Computed values

Within optPBE-vdW, Ba2LuScAu2Te6 (C2/m, monoclinic) (remark: doubtful: the cell and its end members may not have kept one structure) is found to have an energy of mixing from BaScAuTe3 and BaLuAuTe3 in the Cmcm structure of -0.186 meV/atom.